Within DFT (PBEsol), monoclinic Au6Sb3Te2Se (space group Cm) is found to have a DOS near E_F (about ±0.4 eV) of 0.412 states/eV per atom.

YCo2SiSb (space group I4mm) was studied in SevenNet-l3i5 (machine-learned potential) (remark: without LO-TO splitting), where its highest phonon wavenumber at q = 0 (without LO–TO splitting) equals 368 cm-1.